Simulation summary

crystal	symmetry	functional	volume [Å³ per atom]
KCdBiCl6	P312, no. 149	PET-OMAD-S (machine-learned potential)	31